Computed values

Calculations on an aluminum dopant on a zinc site in Mg₂ScZn in P4mm (substituted fraction x = 1/8) with PBEsol yield an electronic density of states near the Fermi level (within about 0.4 eV) of 0.678 states/eV per atom.
With HSE12s, we obtain for a tin dopant on a tungsten site (site 1 of 3) in W₂N₃ in Cm (substituted fraction x = 1/12) (remark: doubtful: the average over energy may be far from the value at the Fermi level itself, and can even change the other way) an electronic density of states near the Fermi level (within about 0.4 eV) of 0.134 states/eV per atom.